First-principles data

[PBEsol] orthorhombic Al2As6In5P (Imm2), (001) biaxial strain, ε_∥ = -1.5%, ε_⊥ = 0: CBM effective mass = 0.03 m0
[rev-vdW-DF2] Pt2SSe3, sheet (remark: doubtful): CBM effective mass = 0.35 m0